* Y$_{2}$SSeH$_{2}$(11$\bar{2}$0) surface [P$\bar{3}$m1, No. 164], 3.8 Å film: HSE surface energy γ 0.75 J m-2
* CsPbBiCl6 [P312], (11-20) surface, 3.7 Å film: PET-OMat-S (machine-learned potential) surface energy γ 0.15 J m-2
* TaNi$_{4}$P$_{2}$(001) surface [P4$_{2}$/mnm, No. 136], 7.0 Å film: GAM (remark: doubtful: it includes the strain energy of another functional's geometry) surface energy γ 2.09 J m-2
* RuAl$_{2}$(100) surface [Fddd, No. 70], 8.2 Å film: GGA-PBEsol surface energy γ 2.60 J m-2